Calculations on Hg3Se2Cl2 in I213 with HSE06 yield a calculated bandgap of 2.89 eV. Experimentally, it has a band gap of 3.2 eV.

With HSE06+D3, we obtain for rhombohedral Lu2MgSe4 in R-3m a calculated bandgap of 2.62 eV.

Calculations on trigonal NaIrS2 in P-3m1 with DD-r2SCANH with spin-orbit coupling yield a calculated bandgap of 2.27 eV.

With DD-r2SCANH with spin-orbit coupling, we obtain for tetragonal CuZn2GaS4 in P-42m a calculated bandgap of 2.58 eV.

With HSE06, we obtain for monoclinic Bi2ClF in C2/m a calculated bandgap of 0.82 eV.

Calculations on ilmenite-type ZnGeO3 in R-3 with HSE06 yield a calculated bandgap of 4.45 eV.

Calculations on trigonal ZnSbAsO6 in P312 with HSE06 yield a calculated bandgap of 3.93 eV.

With HSE06, we obtain for SbO2F in C2/c a calculated bandgap of 3.31 eV.